Simulation summary

| crystal | space group | functional | remark | result |
|---|---|---|---|---|
| MgCuAg | P4/nmm, no. 129 | r²SCAN | - | size of the Cu NMR quadrupolar coupling CQ 9.81 MHz; highest ν_NQR(Cu) 4.91 MHz; silver electric field gradient (Vzz) -0.48 ×10²¹ V/m²; asymmetry parameter η of the Ag EFG tensor 0.00 |
| Y5Sb4Te | Immm, no. 71 | r2SCAN+rVV10 | - | Y 4d partial density of states at the Fermi level per eV per Y atom 0.34; Sb 5s partial density of states at the Fermi level per eV per Sb atom 0.002; Sb 5p partial density of states at the Fermi level per eV per Sb atom 0.064; Te 5s partial density of states at the Fermi level per eV per Te atom 0.002; Te 5p partial density of states at the Fermi level per eV per Te atom 0.041 |
| HfMnRh4Zn2 | P4/mmm | r²SCAN | metallic, and in good metals electrons carry most of the heat | Pugh's ratio B/G 2.39; longitudinal wave speed cL 5.15 km/s; transverse elastic wave velocity vt 2.67 km/s; mean sound speed 2.99 km/s; Debye temp. 366 K; κL,min 0.99 W/mK |
| CuTi3Sn2(PO4)6 | P1, no. 1 | r2SCAN+U | - | NN P–O separation 1.50 Å; NN Ti–O separation 1.84 Å; NN Cu–O separation 1.91 Å; NN Sn–O separation 2.14 Å |
| Ag3Sc2SnSe6 | C2/m, no. 12 | r²SCAN | - | wavelength of the reflectance dip 650 nm; minimum reflectance of the dip 30 % |
| C8H9NO6 | Pc, no. 7 | r2SCAN+rVV10 | - | energy above the ground-state hull 175 meV atom⁻¹; E_coh per atom 4.94 eV per atom; theoretical density 1.68 g/cm^3 |
| PdCu3Al2 | C2/m, no. 12 | r²SCAN | - | Pd 4d partial density of states at the Fermi level per eV per Pd atom 0.18; Cu 3d partial density of states at the Fermi level per eV per Cu atom 0.10; Al 3p partial density of states at the Fermi level per eV per Al atom 0.34 |
| cubic perovskite AgMgF3 | Pm-3m, no. 221 | r2SCAN shifted to the HSE06 gap | - | long-wavelength refractive index 1.57; electronic contribution to the dielectric constant 2.46; RI at 589 nm 1.58; νd 61; optical absorption edge at 1 μm⁻¹ (direct transitions only) 5.19 eV; calculated absorption edge offset above Eg 0.95 eV |
| SrSbO2Te | Cmcm, no. 63 | r²SCAN | - | electron band mass 0.35 m₀ |
| MoO2(NO3)2 | P2_1/c, no. 14 | r2SCAN+rVV10 | - | elastic constant C11 28.6 GPa; elastic constant C12 4.7 GPa; elastic constant C13 9.2 GPa; elastic constant C22 24.7 GPa; elastic constant C23 5.4 GPa; elastic constant C33 19.9 GPa |
| Ni6SiTe2 | I4mm, no. 107 | r²SCAN | - | inverse volume compressibility 121 GPa |
| Ba6Pt2IBr3 | C2/m, no. 12 | r2SCAN+rVV10 | - | average Bader volume per Ba atom 30.6 Å^3; average Bader volume per Pt atom 43.5 Å^3; average Bader volume per I atom 48.6 Å^3; average Bader volume per Br atom 42.8 Å^3 |